crystal  space group  case  theory  remark  result  measured
InBP2  P3m1  (11-20) surface, 3.6 Å film  DFT (r2SCAN)  -  average nearest-neighbour interatomic distance 2.028 Å; z_max − z_min of the slab's atomic positions 2.610 Å; minimum atomic pair distance r_min 1.870 Å  -
trigonal Al3P2As  P3m1  (11-20) face, t_film = 9.8 Å  r2SCAN+D3(BJ)  -  valence band maximum below the vacuum level 5.83 eV  -
rhombohedral InGaAsSb  R3m  Mg at the In position, sublattice concentration 1/7  PET-MAD-S 1.6 (machine-learned potential)  -  substitution energy -0.07 eV  -
rhombohedral ScZnInO4  R3m  -  DFT (LDA)  -  effective mass of electrons 0.26 m0  -
Ge2C3  R3m  sheet, 1 layer  rev-vdW-DF2  -  N(E) within ~0.2 eV of E_F 0.125 states/eV per atom  -
rhombohedral Zn2HfSnO6  R3  neutral missing Hf atom, 40-atom cell, chemical potentials of the pure elements  DFT (r2SCAN)  doubtful: it includes the strain energy of another functional's geometry  defect formation enthalpy ΔH_f 17.17 eV  -
trigonal cadmium(II) telluride (CdTe)  P3m1  -  WC  -  calculated width of the largest electronic gap close to E_F 0.660 eV; calculated ε(lowest unoccupied) − ε(highest occupied) 0.660 eV  CdTe (F-43m): band gap 1.5 eV (bulk)
MoAlB MAB phase  Cmcm  (001) surface, 4.6 Å film  DFT (LDA)  -  N(E) within ~0.2 eV of E_F 0.669 states/eV per atom  -